Simulation summary

formula & space group & functional & total magnetic moment per atom [μ_B/atom] \\
\hline
strontium molybdenum trioxide & No. 12 & r2SCAN+U & 0.00 \\
BiCuSeCl2 & No. 36 & r2SCAN+rVV10 & 0.00 \\